DFT results

Task: estimate the r2SCAN on HSE06 geometries result for a fluorine substitutional on oxygen adjacent to a nitrogen substitutional on oxygen (F_O–N_O) in monoclinic ZrO2 (charge -1, spin 1/2, on the O site with 4 Zr at a mean 2.21 Å and the O site with 3 Zr at a mean 2.09 Å, about C1 symmetry, nucleus: Zr with 7 O at 2.08 to 2.26 Å, 3.24 Å from the atom with the most spin) (remark: not checked against measurements).
Answer: e²qQ/h (⁹¹Zr) -14.9 MHz

Task: estimate the r2SCAN on HSE06 geometries result for a lanthanum substitutional on zirconium adjacent to a strontium substitutional on hafnium (La_Zr–Sr_Hf) in ordered Hf0.5Zr0.5O2 (space group Pc, monoclinic) (polar orthorhombic phase, Hf and Zr in alternate (001) planes, charge 0, spin 1/2, about C1 symmetry, nucleus: Zr with 7 O at 2.11 to 2.19 Å, 2.14 Å from the atom with the most spin) (remark: the defect's images may have set the spin's place).
Answer: e²qQ/h (⁹¹Zr) 9.67 MHz and Voronoi atomic spin population ρ -0.007 electrons

Q: What does PBEsol on HSE06 geometries give for a nitrogen substitutional on oxygen adjacent to a nitrogen substitutional on oxygen (N_O–N_O) in ZrSiO4 (space group I41/amd, tetragonal) (charge +1, spin 1/2, about C1 symmetry, nucleus: Zr with 7 O at 2.10 to 2.29 Å and 1 N at 2.43 Å, 3.3 Å from the atom with the most spin) (remark: a lower, rearranged state exists)?
A: The e²qQ/h (⁹¹Zr) is -29.6 MHz and the Voronoi atomic spin population ρ is 0.035 electrons.